Calculated properties

O out-diffusion at Si-terminated NiSi₂(111), 2.0 × 10¹⁴ O atoms/cm², migration from the most favorable site 2.58–5.16 Å deep to the most favorable one no deeper than 2.58 Å; RPBE + harmonic transition-state theory on rescaled rev-vdW-DF2 geometries and vibrations (remark: not checked against measurements; a whole plane shifted sideways, so it may depend on the slab's size); log₁₀(k/s⁻¹) at 200 °C 4.2; log₁₀(k/s⁻¹) at 300 °C 5.7; log₁₀(k/s⁻¹) at 400 °C 6.8
gaseous BH3(OH2), name: aquatrihydridoboron; binary-encounter-Bethe (BEB) theory on Hartree-Fock orbitals with an ωB97M-V threshold (remark: not checked against measurements); σ_max (total electron-impact ionization) 5.56 Å²; position of the maximum in the electron ionisation cross-section 74 eV
Sn₃PdBa (No. 107), r2SCAN-relaxed structure; LAK; ballistic conductance per unit area across the (001) plane 0.295 ×10¹⁵ S/m²; ballistic conductance per unit area across the (100) plane 0.406 ×10¹⁵ S/m²; ballistic conductance per unit area across the (110) plane 0.401 ×10¹⁵ S/m²; ballistic conductance per unit area across the (101) plane 0.400 ×10¹⁵ S/m²; ballistic conductance per unit area across the (111) plane 0.398 ×10¹⁵ S/m²
HfZrO4 (Pc), interstitial N, polar orthorhombic phase, Hf and Zr in alternate (001) planes, charge 0, spin 1/2, about C1 symmetry, nucleus: N with 1 O at 1.34 Å, 1 Hf at 2.11 Å and 2 Zr at 2.12 to 2.89 Å, part of the defect and with the most spin; DD-PBE0 on HSE06 geometries; ¹⁴N Fermi contact hyperfine constant 23.2 MHz; nitrogen-14 anisotropic hyperfine parameter (A∥ − a)/2 36.9 MHz; quadrupolar coupling constant CQ for nitrogen-14 -6.13 MHz; net unpaired spin inside the atomic Voronoi polyhedron 0.686 electrons